Calculated properties

r2SCAN gives an O atom (bonded to 1 In and 2 Zn; 2.83 Å from the defect) at interstitial H (charge -1; as a hydroxyl; nearest metals Ga at 2.4 Å, Zn at 2.6 Å, In at 2.8 Å, Zn at 3.3 Å and Zn at 3.4 Å) in amorphous InGaZnO4 of low density (4.75 g/cm³) (remark: such values missed their lab check; a learned potential made the glass; metals trap two of the electrons, and in HSE06 such forms are almost never as stable as charge +1; includes a lasting rearrangement of the glass) a ¹⁷O quadrupole coupling constant (C_Q) of 4.25 MHz and an asymmetry parameter η of the electric field gradient tensor of 0.73.